P-6m2 WC(10-10)/P-6m2 MoC(10-10) junction by r2SCAN+rVV10 => Φ(WC) − Φ(MoC) 0.146 eV